{"compound": "β-gallium sesquioxide", "space_group": "C2/m, no. 12", "system": "Ca at the Ga position complexed with Ge at the Ga position, charge +1, spin 1/2, on the Ga site with 4 O at a mean 1.84 Å and the Ga site with 6 O at a mean 2.00 Å, about C1 symmetry, nucleus: Ga with 4 O at 1.81 to 1.91 Å, 1.91 Å from the atom with the most spin", "method": "PBEsol on HSE06 geometries", "⁶⁹Ga quadrupolar coupling constant C_Q [MHz]": 28.8, "net unpaired spin inside the atomic Voronoi polyhedron [electrons]": -0.004}
{"compound": "wurtzite GaN", "space_group": "P63mc", "system": "Ir on Ga's site, charge -1, spin 3/2, about C3v symmetry, nucleus: Ga with 4 N at 1.93 to 1.95 Å, 6.38 Å from the atom with the most spin, mean of 6 alike", "method": "HSE06 hybrid DFT", "remark": "the sign means little, as η is near 1", "⁶⁹Ga quadrupolar coupling constant C_Q [MHz]": -4.01, "electric field gradient asymmetry parameter": 0.96}